r²SCAN+rVV10 run on C8H7BrO3 in P21/c finished: first-neighbor distance r(H–O) = 0.99 angstrom, first-neighbor distance r(C–H) = 1.08 angstrom, first-neighbor distance r(C–O) = 1.23 angstrom, NN C–C separation = 1.38 angstrom, first-neighbor distance r(C–Br) = 1.89 angstrom
r²SCAN run on Cm5O4(SeO3)2Cl3 in No. 12 finished: first-neighbor distance r(Se–O) = 1.67 angstrom, nearest-neighbour distance d(Cm–O) = 2.28 angstrom, nearest-neighbour distance d(Cm–Cl) = 2.90 angstrom
r²SCAN+rVV10 run on C22H10Cl4N2 in P-1 finished: first-neighbor distance r(C–H) = 1.08 angstrom, first-neighbor distance r(C–N) = 1.16 angstrom, NN C–C separation = 1.37 angstrom, first-neighbor distance r(C–Cl) = 1.70 angstrom
r²SCAN run on Ti8Ir2Ga in C2/m finished: NN Ti–Ti separation = 2.65 angstrom, first-neighbor distance r(Ti–Ir) = 2.66 angstrom, first-neighbor distance r(Ti–Ga) = 2.74 angstrom
r²SCAN run on Sc-Zr-Zn compound Sc5ZrZn3 in No. 193 finished: first-neighbor distance r(Sc–Zn) = 2.75 angstrom, NN Sc–Sc separation = 3.11 angstrom, NN Zr–Zr separation = 3.11 angstrom
r²SCAN+U run on Sr3CuNb2O9 (strontium copper niobium oxide) in No. 12 finished: first-neighbor distance r(Nb–O) = 1.89 angstrom, first-neighbor distance r(Cu–O) = 1.96 angstrom, first-neighbor distance r(Sr–O) = 2.59 angstrom
r²SCAN+U run on KPuO2(CO3) in No. 194 finished: first-neighbor distance r(C–O) = 1.28 angstrom, first-neighbor distance r(Pu–O) = 1.80 angstrom, first-neighbor distance r(K–O) = 2.99 angstrom
r²SCAN run on ScHfTi2Sb2 in I4mm finished: NN Ti–Ti separation = 2.84 angstrom, first-neighbor distance r(Ti–Sb) = 2.87 angstrom, first-neighbor distance r(Hf–Sb) = 2.90 angstrom, first-neighbor distance r(Sc–Sb) = 2.90 angstrom
r²SCAN+rVV10 run on Os3H2C8O8S2 in C2/c finished: first-neighbor distance r(C–O) = 1.14 angstrom, first-neighbor distance r(Os–H) = 1.75 angstrom, first-neighbor distance r(Os–C) = 1.88 angstrom, first-neighbor distance r(Os–S) = 2.43 angstrom
r²SCAN run on LaAuAl4Si2 (lanthanum gold aluminum silicide) in No. 166 finished: first-neighbor distance r(Al–Si) = 2.56 angstrom, first-neighbor distance r(Au–Al) = 2.57 angstrom, first-neighbor distance r(La–Si) = 3.10 angstrom
r²SCAN+rVV10 run on In11Te16 (indium telluride) in No. 115 finished: first-neighbor distance r(In–Te) = 2.81 angstrom
r²SCAN run on LiBS2O8 in Pc finished: first-neighbor distance r(S–O) = 1.43 angstrom, first-neighbor distance r(B–O) = 1.46 angstrom, first-neighbor distance r(Li–O) = 1.91 angstrom